{"formula": "Rh", "sg": "Fm3̄m", "case": "Ti_Rh at the 60° 1/2⟨110⟩ dislocation, dislocation with b = 1/2⟨110⟩ lying along ⟨110⟩ in the (111) slip plane, defect–image distance 8.0 Å along the line", "xc": "DFT (PBEsol)", "distance from Ti to its nearest atom (in the bulk) [Å]": 2.64, "Löwdin charge of Ti (in the bulk) [e]": 0.40}
{"formula": "W", "sg": "Im3̄m", "case": "substitutional Ti on the W site at the 1/2⟨111⟩ 71° mixed dislocation, dislocation with b = 1/2⟨111⟩ lying along ⟨111⟩ in the (110) slip plane, defect–image distance 8.2 Å along the line", "xc": "DFT (PBEsol)", "distance from Ti to its nearest atom (at the core) [Å]": 2.71, "Löwdin charge of Ti (at the core) [e]": 0.34, "distance of its best site from the core's centre [Å]": 2.4, "excess Voronoi volume of its best site in the clean core [%]": 13.0}
{"formula": "Ru", "sg": "P6₃/mmc", "case": "substitutional Ti solute on the Ru site at the core of a basal-slip ⟨a⟩ edge dislocation, dislocation with 1/3⟨11-20⟩ Burgers vector on the (0001) slip plane, line parallel to ⟨1-100⟩, supercell length 9.3 Å per defect along the line", "xc": "DFT (PBEsol)", "distance from Ti to its nearest atom (at the core) [Å]": 2.47, "Löwdin charge of Ti (at the core) [e]": 0.40, "distance of its best site from the core's centre [Å]": 1.8, "excess Voronoi volume of its best site in the clean core [%]": 8.9}
{"formula": "Ir", "sg": "Fm3̄m", "case": "Ti solute substituting for Ir at the edge dislocation with Burgers vector 1/2⟨110⟩, dislocation with b = 1/2⟨110⟩ lying along ⟨112⟩ in the (111) slip plane, defect–image distance 9.4 Å along the line", "xc": "DFT (PBEsol)", "distance from Ti to its nearest atom (at the core) [Å]": 2.54, "Löwdin charge of Ti (at the core) [e]": 0.32, "distance of its best site from the core's centre [Å]": 1.3, "excess Voronoi volume of its best site in the clean core [%]": 5.8}
{"formula": "Al", "sg": "Fm3̄m", "case": "titanium on the aluminum sublattice at the γus configuration for (111) slip by 1/6[112̄]", "xc": "DFT (r2SCAN)", "distance from Ti to its nearest atom (on the site nearest the fault plane) [Å]": 2.743, "distance from Ti to its nearest atom (far from the fault) [Å]": 2.804, "relaxation volume (far from the fault) [Å³]": 0.7}
{"formula": "GaN", "sg": "P6₃mc", "case": "Ti substituting for Ga at a c-type threading screw dislocation (TSD), b = [0001], line direction [0001], lowest-energy core found, one defect every 10.4 Å along the line", "xc": "DFT (r2SCAN)", "distance from Ti to its nearest atom (in the bulk, charge +1) [Å]": 1.93, "Löwdin charge of Ti (in the bulk, charge +1) [e]": 1.34}
{"formula": "Si", "sg": "Fd3̄m", "case": "Ti interstitial at the 90° Shockley partial dislocation, Burgers vector 1/6⟨112⟩, line along ⟨110⟩, glide plane (111), core structure: glide set, with the double-period reconstruction, one defect per 15.4 Å of line", "xc": "DFT (r2SCAN)", "distance from Ti to its nearest atom (in the bulk, charge +1) [Å]": 2.47, "Löwdin charge of Ti (in the bulk, charge +1) [e]": 0.51, "Hirshfeld moment of Ti (in the bulk, charge +1) [μB]": 1.41}